First-principles data

Task: estimate the rev-vdW-DF2 result for the (110) surface of RhPt (I41/amd) (9.5 Å film).
Answer: work function 5.27 eV

Task: estimate the N12 result for tetragonal RuNi$_2$Pt$_2$Pd (No. 119) (remark: doubtful).
Answer: formation energy -0.02 eV per atom

Q: What does HSE06 give for As substituting for O in rutile SnO2 (P42/mnm) (6.25% As)?
A: The calculated gap between filled and empty levels is 0.912 eV, the net spin moment of the cell is 1 μB and the largest spin moment on one atom is 0.454 μB.

Task: estimate the optB88-vdW result for monoclinic ordered In$_2$Si$_{0.25}$Ge$_{0.75}$O (No. 5) (remark: doubtful: it includes the strain energy of another functional's geometry).
Answer: formation energy -0.52 eV per atom